Simulation summary

CdHg3S4 (space group R3m), +2.4% uniaxial strain along [1-100], other dimensions held / PBEsol+D3(BJ) / strain energy per atom: 3.971 meV/atom / σ (uniaxial, tension positive): 2.146 GPa